{"compound": "gas-phase dissociative ionization e⁻ + SiHMe2Cl → SiMe2Cl + H⁺ + 2 e⁻", "method": "CCSD(T)//ωB97X-D3(BJ)", "remark": "not checked against measurements", "thermochemical threshold energy at 0 K [eV]": 17.59}
{"compound": "L12 TaRh3", "method": "RPBE", "remark": "not checked against measurements", "squared Drude plasma energy [eV²]": 28.8}
{"compound": "tetragonal titanium trialuminide (TiAl3)", "space_group": "I4/mmm", "system": "silicon on the titanium site", "method": "r2SCAN", "Bader charge of Si [e]": -1.26, "magnetic moment of Si [μB]": 0.0, "relaxation volume [Å³]": 1.6, "shortest Si-Al distance [Å]": 2.69}
{"compound": "free-standing monolayer h-BN hosting Sb at one B site beside one missing N atom", "method": "r2SCAN+rVV10", "remark": "depends on the cell's size; not checked against measurements", "binding energy (positive if they attract) (between neutral defects) [eV]": 3.55}